We ran r2SCAN+SOC on In3 Pd1 Ti2 Zr10 in #25 (pair in the far arrangement) and found that its D(E) averaged from about 0.4 eV below to about 0.4 eV above EF is 1.042 states/eV per atom.